Calculated properties

According to PBEsol on HSE06 geometries, Ni replacing B in boron nitride (BN) in F$\bar{4}$3m (charge -1, spin 1, about Cs symmetry, nucleus: B with 4 N at 1.51 to 1.59 Å, 2.58 Å from the atom with the most spin, mean of 2 alike) has an isotropic ¹¹B hyperfine coupling a of -0.96 MHz, an axial ¹¹B hyperfine coupling b (A∥ = a + 2b) of 1.11 MHz, a quadrupole coupling eQVzz/h of ¹¹B of -0.51 MHz and a net spin on the atom (in its Voronoi cell) of 0.008 electrons.